When Li3Pd2H (P-3m1, No. 164) is calculated with r²SCAN, the calculated density is 5.49 g/cm3, the energy above the convex hull of competing phases is 14 meV per atom, the atomisation energy per atom is 2.96 eV/atom and the total DOS at the Fermi energy is 0.18 per eV per atom. We ran PBEsol, quasi-harmonic to first order on marcasite RuP2 and found that its α_L (directional mean, 300 K, PBEsol) is 4.9 ×10⁻⁶ K⁻¹, its PBEsol Grüneisen parameter γ at room temperature is 1.23, its (1/a)(da/dT) at room temperature from PBEsol is 6.3 ×10⁻⁶ K⁻¹, its α_b (300 K, PBEsol) is 5.2 ×10⁻⁶ K⁻¹ and its axial thermal expansivity in the c direction at room temperature from DFT-PBEsol is 3.1 ×10⁻⁶ K⁻¹. We ran HSE on NaCuGe4Te5 (I-4) and found that its theoretical minimum direct band gap is 1.28 eV. We ran HSE06 with spin-orbit coupling on LaBi2Te2I5 (P2_1/m, No. 11) and found that its HSE06 VBM valley splitting is 0.000 meV. We ran r²SCAN on BeB2S4 (I-4, No. 82) and found that its formation enthalpy is -0.7 eV/atom. When Na2Si(O2)3 (P321, No. 150) is calculated with HSE, the theoretical minimum direct band gap is 4.43 eV. We ran r²SCAN on NaYI4 (P2/m, No. 10) and found that its electron density-of-states effective mass is 3.48 m_0, its minimum directional electron effective mass is 0.35 m_0, its splitting between the lowest and next conduction bands at the conduction band minimum is 1.26 eV, its valence-band DOS effective mass is 3.22 m_0, its smallest principal effective mass of holes is 0.59 m_0 and its hole effective mass in the heaviest direction is 22.36 m_0. When Ba2ZnAlGe2 (P3m1, No. 156) is calculated with isotropic Eliashberg theory in PBEsol, the T_c (isotropic Migdal–Eliashberg) is 4.5 K. When K2PtBi2 (Cmcm, No. 63) is calculated with r2SCAN+rVV10, the net magnetization is 0.0 μB per atom. When CsTaTe3 (P63/mmc) is calculated with r²SCAN, the cell volume per atom is 37 Å^3/atom. We ran r2SCAN+rVV10 on La2IrAs (R-3m, No. 166) and found that its calculated density is 8.26 g/cm3, its energy above the convex hull of competing phases is 155 meV per atom, its atomisation energy per atom is 5.91 eV/atom and its total DOS at the Fermi energy is 0.01 per eV per atom. We ran HSE on bertrandite (Be4Si2O7(OH)2) and found that its theoretical minimum direct band gap is 8.13 eV. When GaVO4 (I-4, No. 82) is calculated with r²SCAN, the cell volume per atom is 19 Å^3/atom. We ran a learned potential, Reuss's bound at 300 K, on a structure that the potential relaxed and DFT didn't on Sm2CuCoO6 (R-3, No. 148) and found that its Reuss bulk modulus at room temperature from a machine-learning interatomic potential is 160 GPa. When Rb2PbF6 (P-3m1, No. 164) is calculated with r²SCAN, the electronic contribution to the dielectric constant is 2.29. We ran r2SCAN+rVV10 on Rb2MnGeCl6 (Amm2, No. 38) and found that its formation enthalpy is -1.7 eV/atom.